First-principles data

formula & space group & method & remark & lowest optical phonon at the zone centre (negative if imaginary) [cm⁻¹] \\
\hline
Sc$_4$GeO$_8$ & C2/m, no. 12 & rigid-ion Morse (force field) & - & -116.8 \\
Ta$_2$SnSe$_4$ & Imm2, no. 44 & GGA-PBEsol & - & 40.88 \\
Ta5Mo3 & C2/m & GGA-PBEsol & - & 84.57 \\
ScNbC$_2$ & P6$_3$/mmc, no. 194 & GGA-PBEsol & - & 142.6 \\
In$_2$Ga$_2$BAs$_5$ & R3m, no. 160 & PET-MAD-S 1.6 (machine-learned potential) & - & 37.62 \\
Ir$_2$NiO$_6$ & P4$_2$/mnm, no. 136 & GGA-PBEsol & - & 98.71 \\
Ba$_2$SeH$_2$ & P$\bar{3}$m1, no. 164 & BLYP & - & 65.44 \\
CdSnBi$_2$ & I$\bar{4}$2d, no. 122 & GGA-PBEsol & - & 11.68 \\
Mg$_4$Pt$_2$GaGe & P$\bar{6}$m2, no. 187 & GGA-PBEsol & - & 66.85 \\
Ru$_2$Co$_3$Ni$_2$ & Cm, no. 8 & GGA-PBEsol & - & 160.5 \\
Pd$_4$Te & P$\bar{4}$2$_1$c, no. 114 & GGA-PBEsol & - & 50.81 \\
Al$_2$SiSe & I$\bar{4}$2d, no. 122 & GGA-PBEsol & - & 87.73 \\
K4ZnSb2 & R-3m & MACE-MPA-0 (machine-learned potential) & - & 27.73 \\
cubic cesium silver iron chloride & - & GGA-PBEsol & not the ground state & 52.91 \\
AgMnSe$_2$ & R3m, no. 160 & GGA-PBEsol & not the ground state & 50.32 \\
PtTe5 & Cmmm & GGA-PBEsol & - & 43.39 \\